Calculated properties

Compound	Space group	Case	Method	Remark	Result
H₂SO₄-promoted Si–N hydrolysis of the silicon nitride model cluster SiF₃-N(SiH₃)₂ in water	-	explicit solvation by 3 extra waters, 1 molar etchant in preassociated form, associative channel	ωB97M-V/SMD//B3LYP-D4	this method missed its lab check; the change with temperature is unreliable; ωB97M-V's Si-N barriers are far below those from measured etch rates	Gibbs free energy of activation ΔG‡ at 80 °C for the greatest climb from the reactants or any previously reached minimum 59.2 kJ mol⁻¹; log10 of the per-bond transition state theory rate in s⁻¹ at 80 °C with 1 M preformed etchant complex 4.1; Gibbs free energy of activation ΔG‡ at 160 °C for the greatest climb from the reactants or any previously reached minimum 76.0 kJ mol⁻¹; log10 of the per-bond transition state theory rate in s⁻¹ at 160 °C with 1 M preformed etchant complex 3.8
Ru	P63/mmc	solute Al on the (0001) surface, unreconstructed, with the B step (close-packed, with a triangular microfacet), on the vicinal (01-19) surface with terraces 10.5 Å wide on average, between A and B steps in turn, one Al per 8.1 Å of step, with Al in place of a top-layer Ru atom at the step's foot	DFT-PBEsol	converged only to about 0.04 eV	change in work function (Φ − Φ_clean) 0.00 eV
a-InGaZnO₄ at a low density of 5.53 g/cm³	-	Zn atom (bonded to 4 O at 1.93 to 2.04 Å), quenched, defect-free, sample ID 8	LAK on r2SCAN geometries	such values missed their lab check; a learned potential made the glass	⁶⁷Zn NQCC (C_Q) 18.0 MHz
amorphous In-Ga-Zn-O (In:Ga:Zn = 1:2:1)	-	O atom (bonded to 2 Ga and 1 Zn; 2.91 Å from the defect) at an O vacancy holding one H (charge +1; as H on metal; the missing O was bonded to 1 In, 1 Ga and 1 Zn; nearest metals Ga at 1.8 Å, In at 2.1 Å, Zn at 2.5 Å, Ga at 2.8 Å and Zn at 3.4 Å)	DFT-r2SCAN	not checked against measurements; a learned potential made the glass; without the cell's charged background, about 0.2 eV higher per unit of positive charge; with the core hole its sign may differ	O 1s BE shift (initial state only) vs. mean O BE of the defect-free film 0.15 eV; initial-state O 1s core-level shift (CLS) from the same atom's binding energy in the pristine structure 0.08 eV
gas-phase reaction e + FSO₃H → OH⁺ + SO₂F + 2e	-	parent molecule: fluorosulfonic acid	PBE0-D3(BJ)//ωB97X-D3(BJ)	not checked against measurements	thermochemical onset at 0 K 16.74 eV
SiPh(OMe)3 adsorbed on amorphous SiO2 with 4.1 Si-CH3 per nm²	-	coverage 0.69 per nm², intact	RPBE-D3//r2SCAN+rVV10	not checked against measurements; one small patch, and a learned potential made the glass	adsorption energy (negative if bound) -0.87 eV
gaseous NiCp(allyl)	-	name: (allyl)(cyclopentadienyl)nickel	r2SCAN-D4//ωB97X-D3(BJ)	not checked against measurements; the double hybrid and the other functionals disagree	vertical IE 6.80 eV; vertical detachment energy (VDE) of the anion 0.82 eV
gas-phase reaction MgCpH → MgCp + H	-	-	a collision-limit estimate on r2SCAN-D4//PBE0-D3(BJ)	not checked against measurements	upper-limit estimate of log10(k∞ / s⁻¹) at T = 200 °C -15.2; upper-limit estimate of log10(k∞ / s⁻¹) at T = 300 °C -9.7; upper-limit estimate of log10(k∞ / s⁻¹) at T = 400 °C -5.8
gaseous Zn(NHtBu)2	-	name: bis(tert-butylamido)zinc	ωB97X-D3(BJ)	-	net Hirshfeld charge on the Zn atom 0.50 e; Hirshfeld charge on each tert-butylamido ligand -0.25 e
amorphous Si₂₈B₆P₄O₇₅ (BPSG, 3 B : 2 P : 14 Si)	-	reaction B-O + H2O → B-OH + H-O of one molecule with one B-O bond, one typical scissile bond of 1.38 Å, first coordination shell of the attacked B: 3 O, of the leaving O: 1 B and 1 P subtending 142°	PBE0-D3(BJ) on r2SCAN+rVV10 geometries	not checked against measurements; the glass is a bond-switching model	energy of the molecular precursor state relative to the gas-phase molecule plus the empty glass -0.43 eV
the gas-phase reaction Sc(allyl)3 → Sc(allyl)2 + allyl	-	-	a collision-limit estimate on ωB97M-V//PBE0-D3(BJ)	not checked against measurements	upper-limit estimate of log10(k∞ / s⁻¹) at T = 200 °C -12.8; upper-limit estimate of log10(k∞ / s⁻¹) at T = 300 °C -7.3; upper-limit estimate of log10(k∞ / s⁻¹) at T = 400 °C -3.3
CO₂* → CO* + O* on Mo(110) already carrying 5.3 × 10¹⁴ C adatoms/cm²	-	supercell area of 1.12 nm²	optB88-vdW//rev-vdW-DF2	the same calculation in rev-vdW-DF2 missed its lab check on clean surfaces' barriers; the layer has a lower arrangement that the search missed; the surface itself rearranges	change in apparent activation energy relative to the clean surface, both measured from the gas phase -0.46 eV
Si₀.₅Ge₀.₅(100) passivated with OH on the Si end and H on the Ge end of every dimer, switching sides from one dimer to the next in the row	-	-	HSE06 ΔSCF on r2SCAN+rVV10 geometries	one random arrangement of the alloy; a 3p hole stands in for the 3d one	Ge 3d5/2 binding energy (interior line, about 6 Å deep, referenced to the vacuum level, calibrated to one measured line) 33.42 eV
OH-covered wurtzite ZnO(0001) with 5.6 bridging OH groups per nm²	-	reaction O-H* + ZnEt2 → O-ZnEt* + C2H6 (first ligand exchange), 1.08 nm² supercell	rev-vdW-DF2//r2SCAN+rVV10	not checked against measurements; other bonds change too; the polar slab has an unscreened field	reaction energy from separated reactants to separated products -1.33 eV; desorption energy E_des (gaseous product) 0.30 eV
interstitial O in amorphous In-Ga-Zn oxide (In:Ga:Zn = 1:3:6)	-	at a site where it rests at charge 0 as a peroxide ion, with O bonded to Ga at 1.93 Å, Ga at 1.95 Å, and O bonded to Zn at 1.97 Å, Zn at 2.05 Å, Fermi level at the conduction band minimum, against ½O2	DFT-HSE06	a learned potential made the glass; not checked against measurements, and a related check on crystals missed; a single hole may be bound too weakly; one site in one model; includes a lasting rearrangement of the glass	formation energy in charge state -1 -0.13 eV
Ni substituting for Pt in free-standing monolayer 1T-PtSe₂	-	-	DFT-HSE06	a hybrid suits the metal reservoir poorly; not checked against measurements	formation energy when neutral (from fcc Ni and fcc Pt) 0.91 eV
amorphous In-Ga-Zn-O (In:Ga:Zn = 2:2:1)	-	In atom (bonded to 5 O; to 4 O without the defect; 2.96 Å from the defect) at interstitial H (charge -1; as a hydroxyl; nearest metals Zn at 2.6 Å, In at 2.7 Å, In at 2.8 Å, In at 3.0 Å and Ga at 3.2 Å)	DFT-r2SCAN	not checked against measurements; a learned potential made the glass; metals trap two of the electrons, and in HSE06 such forms are almost never as stable as charge +1; includes a lasting rearrangement of the glass; without the cell's charged background, about 0.2 eV higher per unit of positive charge; with the core hole its sign may differ	In 1s BE shift (initial state only) vs. mean In BE of the defect-free film -0.32 eV; initial-state In 1s core-level shift (CLS) from the same atom's binding energy in the pristine structure -0.23 eV
the gas-phase ligand exchange BF3 + AlCl3 → BClF2 + AlCl2F	-	-	collision-limit rate theory on PBE0-D3(BJ)//ωB97X-D3(BJ)	not checked against measurements; no saddle was found, and the real rate may be far lower	log10 of an upper bound on the high-pressure-limit rate coefficient in cm³ molecule⁻¹ s⁻¹ at 100 °C -14.5; log10 of an upper bound on the high-pressure-limit rate coefficient in cm³ molecule⁻¹ s⁻¹ at 200 °C -13.2; log10 of an upper bound on the high-pressure-limit rate coefficient in cm³ molecule⁻¹ s⁻¹ at 300 °C -12.3; log10 of an upper bound on the high-pressure-limit rate coefficient in cm³ molecule⁻¹ s⁻¹ at 400 °C -11.7
an O vacancy near the interface of amorphous HfO2 on amorphous In2O3	-	0.5 Å into the amorphous In2O3 from interface 2, at a site bonded to 1 Hf + 2 In	DFT-HSE06	one site in one model; one charge is only metastable; the glass itself may hold the carrier; a nearby site is lower; a lower state of another sort isn't counted; not converged with the cell's size; a lower structure may be missing; this method missed its lab check; includes rebonding	ΔQ (+2/0) 26.7 amu^½ Å
perovskite SrTiO3 with 1 W for Ti and 1 Sr vacancy in 4 formula units	-	lowest arrangement found, stress-free, space group P1, pseudocubic axes a ≤ b ≤ c, single domain at 0 K and fixed strain	r2SCAN+rVV10 with PBEsol's Born charges and ε∞	this method missed its lab check; the cell is polar, so this may be a frozen ferroelectric's response; omits the quantum motion that keeps real SrTiO3 non-polar	lowest principal value of the static dielectric constant κ 62.9; second-largest eigenvalue of the total (electronic + ionic) dielectric tensor 119; max. principal static k-value 218
isolated neutral N–La atom pair	-	spin-polarized (unrestricted), lowest state found	scalar-relativistic r2SCAN	-	2M_S at R = 1.2 Å 0.00; 2M_S at R = 1.3 Å 0.00; 2M_S at R = 1.4 Å 0.00; 2M_S at R = 1.5 Å 0.00
bare monoclinic ZrO2(-111)	-	B atom (in B2H6; bonded to 4 H, and to Zr of the surface) of reacted B2H6 (rearranged), coverage 0.75 per nm²	PBEsol ΔSCF on r2SCAN+rVV10 geometries	its lab check passed, but had no case like this; other products may be lower	B 1s binding energy (referenced to the vacuum level of the adsorbate-free surface, calibrated to one measured line) 193.61 eV
the gas-phase reaction Rh(iPr-amd)(cod) + H2 → RhH(cod) + HiPr-amd	-	cod: 1,5-cyclooctadiene, iPr-amd: N,N'-diisopropylacetamidinato	transition-state theory on ωB97M-V//PBE0-D3(BJ)	not checked against measurements; the saddle lies below the separated products; oxidative addition wasn't searched	log10 of the rate per molecule in s⁻¹ at a co-reactant partial pressure of 100 Pa and 200 °C -4.9; log10 of the rate per molecule in s⁻¹ at a co-reactant partial pressure of 100 Pa and 300 °C -3.4; log10 of the rate per molecule in s⁻¹ at a co-reactant partial pressure of 100 Pa and 400 °C -2.4
wurtzite-type Al₀.₆₇Sc₀.₃₃N doped with calcium on 4.17% of the cation sites and oxygen on 4.17% of the anion sites	-	zero external stress, single Al₃₀Sc₁₆Ca₂N₄₆O₂ SQS cell, concerted ferroelectric switching via layered hexagonal geometry	r2SCAN+rVV10	-	mean displacement of the anion sublattice relative to the cation sublattice 0.988 angstrom; average effective charge carried by an anion during switching -2.99 e
oxidative addition reaction IrCl(CO)₃ + H₂ → IrH₂Cl(CO)₃ in the gas phase	-	-	ωB97X-D3(BJ)	-	Hirshfeld charge of the iridium atom in the product 0.06 e
gaseous MoCl⁻	-	septet, anion of: molybdenum monochloride	ωB97M-V//ωB97X-D3(BJ)	the quintet is spin-contaminated, so the true gap may differ much; a ground state's spin is unsure	electronic energy difference E(quintet) − E(septet) 0.10 eV
tungsten	Im3̄m	He hopping between interstitial positions	RPBE on rescaled r2SCAN geometries	not checked against measurements	migration energy for three-dimensional diffusion excluding zero-point energy 0.06 eV; 3D diffusion barrier with r2SCAN zero-point correction 0.05 eV
H/Si(100)-(2×1) at one H per dimer atom	-	Si2H6 adsorbed, surface cell area 1.18 nm²	transition-state theory on HSE06-D3(BJ)//r2SCAN+rVV10	not checked against measurements	150 °C rate constant for desorption as the intact molecule, as log10(k/s⁻¹) 10.5; 250 °C rate constant for desorption as the intact molecule, as log10(k/s⁻¹) 11.5; 350 °C rate constant for desorption as the intact molecule, as log10(k/s⁻¹) 12.1; 450 °C rate constant for desorption as the intact molecule, as log10(k/s⁻¹) 12.6
bare Rh(111)	-	C atom (in CO; bonded to O, and to 3 Rh of the surface) of the adsorbed product of the step CoCp(CO)2 → Co(C5H5)(CO)* + CO*, coverage 1.01 per nm²	r2SCAN+rVV10	the product may have lower forms	r(C-O) 1.19 angstrom; shortest C–Rh bond length to the surface 2.05 angstrom; distance from C to the farthest surface Rh atom bonded to it 2.07 angstrom; z − z(top heavy atom of the adsorbate-free surface) 1.4 angstrom
reaction H2* → 2 H* on Si-terminated CoSi2(111) precovered with 13.5 Si per nm²	-	supercell area of 1.12 nm²	harmonic transition-state theory on rev-vdW-DF2	this method missed its lab check on clean surfaces' barriers; the saddle has no imaginary mode on a rigid slab	log10 k_fwd (s⁻¹) at 200 °C 3.7; log10 k_fwd (s⁻¹) at 300 °C 4.8; log10 k_fwd (s⁻¹) at 400 °C 5.5; 300 °C reverse rate constant per site at unit coverages, log10(k/s⁻¹) 1.6; log₁₀ of the surface reaction probability per collision from the gas phase at 300 °C -7.0
the gas-phase dissociative electron attachment e⁻ + SiF3O → SiOF2 + F⁻	-	-	PBE0-D3(BJ)//ωB97X-D3(BJ)	not checked against measurements	thermochemical onset at 0 K 0.97 eV
substitutional nitrogen impurity (N_O) in amorphous In-Ga-Zn-O of composition In:Ga:Zn = 3:1:1	-	O site, first coordination shell in the undefected structure: 3 In at 2.03, 2.06, 2.09 Å	DFT-r2SCAN	a learned potential made the glass; not checked against measurements, and a related check on crystals missed; the RPA puts such levels lower in energy; one site in one model	transition level ε(1-/1+) measured down from the CBM 0.03 eV